Calculated properties

Calculations on ZnInGa (space group C2/m) with DFT-PBEsol yield a formation energy of 0.04 eV/atom. Calculations on ZrVO4F (space group C2/m) with DFT-r2SCAN yield a formation energy of -3.23 eV/atom. Calculations on cubic zirconium vanadate (space group Pa-3, no. 205) with r²SCAN+D3(BJ)-ATM yield a formation energy of -2.88 eV/atom. With SCAN, we obtain for AlGa<sub>4</sub>In<sub>3</sub>As<sub>8</sub> (space group Pm, no. 6) (remark: doubtful: it includes the strain energy of another functional's geometry) a formation energy of -0.35 eV/atom. Calculations on Co<sub>7</sub>Rh<sub>6</sub>Ir (space group P3m1, no. 156) with DFT-HSE06 (remark: doubtful: the cell isn't fully relaxed) yield a formation energy of -0.11 eV/atom. With PET-OMat-S (machine-learned potential), we obtain for WNb<sub>2</sub>TaC<sub>4</sub> (space group R3m, no. 160) a formation energy of -0.36 eV/atom. Calculations on NaRhSe2 (space group R-3m) with SCAN (remark: doubtful: it includes the strain energy of another functional's geometry) yield a formation energy of -0.83 eV/atom. With MACE-MPA-0 (machine-learned potential), we obtain for Cd<sub>4</sub>Rb<sub>2</sub>Cs<sub>2</sub>SbAs<sub>3</sub> (space group I4mm, no. 107) a formation energy of -0.40 eV/atom. With DFT (LDA), we obtain for ZnNi<sub>2</sub>V (space group P4/mmm, no. 123) (remark: doubtful: it includes the strain energy of another functional's geometry) a formation energy of -0.25 eV/atom. With vdW-DF3-opt1, we obtain for BeZnTe2 (space group Pmn21) (remark: doubtful: it includes the strain energy of another functional's geometry) a formation energy of -0.38 eV/atom. Calculations on Hf2NiSi3 (space group Fmmm) with DFT-HSE06 (remark: doubtful: it includes the strain energy of another functional's geometry) yield a formation energy of -0.73 eV/atom. Calculations on Ti<sub>3</sub>CrZr<sub>2</sub> (space group P6<sub>3</sub>/mmc, no. 194) with DFT-PBEsol yield a formation energy of 0.06 eV/atom. With vdW-DF-C09, we obtain for NiRu<sub>3</sub>La<sub>2</sub> (space group R-3m, no. 166) (remark: doubtful: it includes the strain energy of another functional's geometry) a formation energy of -0.19 eV/atom. Calculations on LuTaO4 (space group C2/m) with DFT-HSE06 yield a formation energy of -3.32 eV/atom. Calculations on SnAg<sub>5</sub> (space group C2/m, no. 12) with WC yield a formation energy of -0.02 eV/atom. With DFT-PBEsol, we obtain for Pd<sub>3</sub>RuSi<sub>3</sub>Ge (space group Pm, no. 6) a formation energy of -0.59 eV/atom. Calculations on In<sub>2</sub>MgSr<sub>8</sub> (space group Immm, no. 71) with DFT-HSE06 (remark: doubtful: it includes the strain energy of another functional's geometry) yield a formation energy of -0.15 eV/atom. Calculations on Ti4SiN2 (space group Cmcm) with DFT-HSE06 yield a formation energy of -1.41 eV/atom. Calculations on AgPd<sub>2</sub>Y<sub>4</sub> (space group R-3m, no. 166) with DFT-PBEsol yield a formation energy of -0.53 eV/atom. With DFT-r2SCAN, we obtain for ZnRuMnV (space group F-43m, no. 216) (remark: doubtful) a formation energy of -0.23 eV/atom. With DFT-r2SCAN, we obtain for MnInScSe<sub>3</sub> (space group Cmcm, no. 63) (remark: not the ground state; doubtful: it includes the strain energy of another functional's geometry) a formation energy of -1.15 eV/atom. With DFT-r2SCAN, we obtain for AlHgAuAgSc<sub>4</sub> (space group C2/m, no. 12) a formation energy of -0.54 eV/atom. Calculations on Be2Si2PSbAs2 (space group P1) with DFT-PBEsol yield a formation energy of -0.12 eV/atom. Calculations on CdCu<sub>2</sub>SiS<sub>3</sub>Se (space group Cm, no. 8) with DFT-r2SCAN yield a formation energy of -0.61 eV/atom. Calculations on Ga<sub>2</sub>TiHf<sub>3</sub>Si<sub>4</sub> (space group Cm, no. 8) with PET-MAD-S 1.6 (machine-learned potential) yield a formation energy of -0.57 eV/atom. With DFT-PBEsol, we obtain for AuAgCs<sub>2</sub>F<sub>6</sub> (space group I4/mmm, no. 139) a formation energy of -1.78 eV/atom. Calculations on a two-dimensional crystal of WSSe (space group Pnma, no. 62) (1 layer) with r²SCAN+D3(BJ) yield a formation energy of -0.72 eV/atom. With PET-OMat-S (machine-learned potential), we obtain for W<sub>3</sub>V<sub>8</sub>Hf (space group P3m1, no. 156) a formation energy of -0.04 eV/atom. With mBEEF, we obtain for VNbTi<sub>4</sub>Si<sub>4</sub> (space group P4/m, no. 83) a formation energy of -0.69 eV/atom. Calculations on AlTi<sub>3</sub>O (space group Cmcm, no. 63) with DFT-r2SCAN yield a formation energy of -1.40 eV/atom. With HSE06+D3(BJ), we obtain for Ti<sub>2</sub>HfTe<sub>6</sub> (space group P-31c, no. 163) (remark: doubtful: it includes the strain energy of another functional's geometry) a formation energy of -0.84 eV/atom. With DFT (LDA), we obtain for Bi<sub>4</sub>Se<sub>4</sub>TeS (space group C2/m, no. 12) (remark: doubtful: it includes the strain energy of another functional's geometry) a formation energy of -0.31 eV/atom.